DFT results

compound; system; theory; remark; result
clean NiSi(010) (Pnma setting, b the shortest axis); "tetrakis(dimethylamido)hafnium adsorbed on a full inhibitor layer of butanethiol (bound by BuSH → C4H9S* + H*; 4.4 per nm²), less one molecule per cell,, 1.13 nm² cell"; optB88-vdW//r²SCAN+rVV10; "not checked against measurements; crowded by its periodic images; the reference layer relaxed to a lower form; the slab has a lower form"; E_ads of the molecule (negative = bound) -0.87 eV
OH-covered m-HfO2(-111) (terminal hydroxyls: 2.3 nm⁻², bridging hydroxyls: 2.3 nm⁻²); "reaction Ru(tmm)(CO)3 → RuC7H6O3* (in which the surface's O-H bond parts; Ru(tmm)(CO)3 = tricarbonyl(trimethylenemethane)ruthenium) at a full inhibitor layer of (dimethylamino)trimethylsilane (bound by SiMe3(NMe2) + H* → SiC3H9* + C2H7N; 3.1 per nm²), 1.31 nm² cell"; HSE06-D3(BJ)//r²SCAN+rVV10; "not checked against measurements; a higher saddle may lie on the way"; "ΔE‡ relative to the separated reactants 3.05 eV; surface reaction barrier starting from the adsorbed state 3.52 eV; change in transition-state energy due to the inhibitor (inhibited − uninhibited, most favorable site on each) 3.22 eV"
bare Pt(111); "tricarbonyl(trimethylenemethane)ruthenium adsorbed on a full inhibitor layer of butanal (bound by butanal → C4H7O* + ½ H2; 5.4 per nm²), 1.67 nm² cell, gas at 10 Pa"; transition-state theory on optB88-vdW//r²SCAN+rVV10; "not checked against measurements; the reference layer relaxed to a lower form; with estimated vibrations"; log10 of the equilibrium fractional coverage by the intact molecule at 250 °C, ignoring reactions -9.4
β-Si3N4(0001) with 6.0 OH and 6.0 NH per nm², carrying the product of O-H* + Mo(C6H6)2 → O-Mo(C6H6)(C6H6·H)*; reaction Mo(C6H6)(C6H6·H)* + H2 → Mo(C6H6·H)(H2)* + C6H6 (with the co-reactant's H-H bond parted), 1.50 nm² cell; rev-vdW-DF2//r²SCAN+rVV10; "not checked against measurements; a lower path may exist; a structure isn't fully relaxed; its electronic state is in doubt; the saddle may be that of another motion; the slab has a lower form"; "surface reaction barrier starting from the adsorbed state 1.02 eV; ΔE‡ relative to the separated reactants 0.93 eV"
clean TiN(100); "MoO2Cl2 adsorbed on a full inhibitor layer of 2,2,6,6-tetramethyl-3,5-heptanedione (enol) (bound by Hthd → C11H19O2* + ½ H2; 1.7 per nm²), less one molecule per cell,, 1.78 nm² cell, gas at 10 Pa"; transition-state theory on rev-vdW-DF2//r²SCAN+rVV10; "not checked against measurements; its electronic state is in doubt; with estimated vibrations"; log10 of the equilibrium fractional coverage by the intact molecule at 400 °C, ignoring reactions 0.0
wurtzite CoO(0001) with 5.7 bridging OH per nm² (a model of cobalt's native oxide); "reaction MoO2Cl2 → MoO2Cl* + Cl* at a full inhibitor layer of butylphosphonic acid (bound by BuPO3H2 → PC4H10O3* + H*; 2.8 per nm²), less one molecule per cell,, 1.40 nm² cell"; optB88-vdW//r²SCAN+rVV10; "not checked against measurements; the inhibitors move aside, over an unknown barrier; this method nearly closes the oxide's gap"; "ΔE‡ relative to the separated reactants -2.43 eV; change in transition-state energy due to the inhibitor (inhibited − uninhibited, most favorable site on each) -0.16 eV; reaction energy before product desorption, relative to the separated reactants -2.55 eV"
bare Ru(0001); "tris(acetylacetonato)ruthenium adsorbed on a full inhibitor layer of aniline (bound by aniline → C6H6N* + ½ H2; 1.9 per nm²), less one molecule per cell,, 1.57 nm² cell"; optB88-vdW//r²SCAN+rVV10; not checked against measurements; E_ads of the molecule (negative = bound) -2.72 eV
clean W(110); "reaction Hf(NMe2)4 → Hf(NMe2)3* + NMe2* (Hf(NMe2)4 = tetrakis(dimethylamido)hafnium) at a full inhibitor layer of (3-aminopropyl)triethoxysilane (bound by APTES → SiC7H18NO2* + C2H5O*; 1.3 per nm²), 1.48 nm² cell"; r²SCAN+rVV10; "not checked against measurements; a product has no bond to the surface, and might desorb; the reference layer relaxed to a lower form"; reaction energy before product desorption, relative to the separated reactants 0.70 eV
bare Mo(110); "reaction Si(NCO)4 → Si(NCO)3* + NCO* at a full inhibitor layer of butanethiol (bound by BuSH → C4H9S* + ½ H2; 5.9 per nm²), 1.54 nm² cell"; optB88-vdW//r²SCAN+rVV10; "not checked against measurements; the inhibitors move aside, over an unknown barrier; the top may be a constrained point on the way into the layer"; "ΔE‡ relative to the separated reactants 2.77 eV; change in transition-state energy due to the inhibitor (inhibited − uninhibited, most favorable site on each) 6.21 eV"
a-Al2O3 with a surface OH coverage of 7.2 per nm²; "reaction O-[C3H9Si]* + InMe3 → O-InMe2* + [C3H9Si]Me (InMe3 = trimethylindium) at a full inhibitor layer of (dimethylamino)trimethylsilane (bound by SiMe3(NMe2) + H* → SiC3H9* + C2H7N; 2.7 per nm²), 1.11 nm² cell, gas at 10 Pa"; transition-state theory on optB88-vdW//r²SCAN+rVV10; "not checked against measurements; one patch of a glass that a learned potential made; the slab has a lower form; with estimated vibrations"; "lg(r_net / s⁻¹) per site, competing pathways excluded, T = 150 °C -15.1; lg(r_net / s⁻¹) per site, competing pathways excluded, T = 250 °C -12.4; lg(r_net / s⁻¹) per site, competing pathways excluded, T = 350 °C -10.5"
Cu2O(100) with 5.6 bridging OH per nm² (a model of copper's native oxide), carrying the product of Mo(cht)(CO)3 → Mo(cht)(CO)2* + CO; reaction Mo(cht)(CO)2* + H2 → Mo(cht)(CO)(H2)* + CO, 1.43 nm² cell; r²SCAN+rVV10; not checked against measurements; "reaction energy before product desorption, relative to the separated reactants 0.83 eV; ΔE_rxn (separated reactants → separated products) 1.47 eV; reaction energy for desorption of the gaseous product 0.64 eV"
clean Co(0001); "reaction RuCp2 → C10H9Ru* + H* (by C-H scission; RuCp2 = bis(cyclopentadienyl)ruthenium), 0.84 nm² cell"; rev-vdW-DF2//r²SCAN+rVV10; "r2SCAN+rVV10 missed its lab check on barriers; a higher saddle may lie on the way; crowded by its periodic images; the adsorbed molecule has a nearly broken bond"; surface reaction barrier starting from the adsorbed state 0.67 eV
Si0.5Ge0.5(100)(2×1) at 1 ML H coverage (one H on each dimer atom); Si3H8 adsorbed, 1.22 nm² cell; transition-state theory on ωB97M-V//r²SCAN+rVV10; "not checked against measurements; one random arrangement of the alloy"; "log10 of the molecular desorption rate constant in s⁻¹ at 150 °C 10.7; log10 of the molecular desorption rate constant in s⁻¹ at 250 °C 11.9; log10 of the molecular desorption rate constant in s⁻¹ at 350 °C 12.7"
a-SiO2 with a surface OH coverage of 4.1 per nm²; "reaction O-H* + Ru(tmm)(CO)3 → O-Ru(CO)3(tmm·H)* (Ru(tmm)(CO)3 = tricarbonyl(trimethylenemethane)ruthenium) at a full inhibitor layer of 1,3-diisopropylimidazol-2-ylidene (bound by IiPr + H* → C9H17N2*; 0.7 per nm²), 1.45 nm² cell, gas at 10 Pa"; transition-state theory on HSE06-D3(BJ)//r²SCAN+rVV10; "not checked against measurements; one patch of a glass that a learned potential made; the product can fall back, so it assumes a further step that takes 1 s; the slab has a lower form; with estimated vibrations"; "lg(r_net / s⁻¹) per site, competing pathways excluded, T = 150 °C -6.8; lg(r_net / s⁻¹) per site, competing pathways excluded, T = 250 °C -8.0; lg(r_net / s⁻¹) per site, competing pathways excluded, T = 350 °C -9.0"
amorphous WO3 with 4.1 × 10¹⁴ OH/cm² (model of W native oxide); "reaction O-H* + MoO2Cl2 → O-MoO2Cl* + HCl at a full inhibitor layer of 3-hexyne (bound by hexyne + H* → C6H11*; 2.7 per nm²), less one molecule per cell,, 1.46 nm² cell, gas at 10 Pa"; transition-state theory on HSE06-D3(BJ)//r²SCAN+rVV10; "not checked against measurements; one patch of a glass that a learned potential made; the top may be a constrained point on the way into the layer; with estimated vibrations"; "log10[k(400 °C)/s⁻¹] for the adsorbed precursor state reacting 7.8; log10 of the rate constant of the reverse reaction in s⁻¹ at 400 °C 10.7; decadic logarithm of the reaction probability per incident molecule at 400 °C -4.1"
bare cubic TaN(100), distorted; reaction HfCp2Cl2 → Hf(C5H5)Cl2* + C5H5* (HfCp2Cl2 = dichlorobis(cyclopentadienyl)hafnium), 1.54 nm² cell; RPBE//r²SCAN+rVV10; "not checked against measurements; a structure isn't fully relaxed; its electronic state is in doubt; the ideal slab's distortion is peculiar to this cell"; energy of the adsorbed products relative to the separated reactants, with surface annealing -0.17 eV